First-principles data

formula; space group; system; method; remark; result
TiNbCuAl5; P4/mmm, No. 123; ε_biax = -2% in the (001) plane; PBEsol; -; "mean density of states in a window of roughly ±0.2 eV centred on EF 0.652 states/eV per atom; E_strained − E_unstrained 11.39 meV atom⁻¹; direction-averaged in-plane stress σip (positive for tension) -6.194 GPa"
TaNb2C3; P-3m1, No. 164; -; LDA (VWN); -; mean density of states in a window of roughly ±0.2 eV centred on EF 0.345 states/eV per atom
MoTaTe4; P-6m2, No. 187; ε_biax = +1% in the (0001) plane; PBEsol; -; mean density of states in a window of roughly ±0.2 eV centred on EF 0.538 states/eV per atom
La6ZnInC2; P4/mmm, No. 123; with the lattice vectors of La6CdInC2; AM05; -; mean density of states in a window of roughly ±0.2 eV centred on EF 1.019 states/eV per atom
AgBiO3; R-3; -; PBEsol; doubtful; mean density of states in a window of roughly ±0.2 eV centred on EF 0.245 states/eV per atom
CuGaCd; Pmmm; -2.25% biaxial strain in the (001) plane, other dimensions held; PBEsol; -; "mean density of states in a window of roughly ±0.2 eV centred on EF 0.299 states/eV per atom; average band velocity magnitude at EF 10.57 10⁵ m/s"
NiAs-type TiAs; -; ε_biax = -0.8% in the (0001) plane; PBEsol; -; "mean density of states in a window of roughly ±0.2 eV centred on EF 0.809 states/eV per atom; average band velocity magnitude at EF 3.035 10⁵ m/s; E_strained − E_unstrained 1.440 meV atom⁻¹; direction-averaged in-plane stress σip (positive for tension) -0.978 GPa"
BaZrPI; R3m, No. 160; ε_biax = -1.6% in the (10-10) plane; PBEsol; doubtful; mean density of states in a window of roughly ±0.2 eV centred on EF 0.352 states/eV per atom
TaWMo2N4; Pmm2; -; PBE; -; mean density of states in a window of roughly ±0.2 eV centred on EF 0.475 states/eV per atom
TiSi; Cmmm, No. 65; +2% (001) biaxial strain, out-of-plane dimension fixed; SCAN; -; "mean density of states in a window of roughly ±0.2 eV centred on EF 0.568 states/eV per atom; E_strained − E_unstrained 9.308 meV atom⁻¹; direction-averaged in-plane stress σip (positive for tension) 5.091 GPa"
Rb4CuPBr3; P-6m2; -; RPBE; -; "mean density of states in a window of roughly ±0.2 eV centred on EF 0.256 states/eV per atom; largest atomic spin magnetic moment 0.000 μB"
AuCu3-type YSn3; Pm-3m, No. 221; with the lattice vectors of YPb3; LDA; doubtful; "mean density of states in a window of roughly ±0.2 eV centred on EF 0.528 states/eV per atom; average band velocity magnitude at EF 6.603 10⁵ m/s"